Simulation summary

zincblende silicon carbide, W_Si center, q = +1, spin S = 1/2 by r2SCAN => distance from W to C (the 4 nearest C) 1.99 Å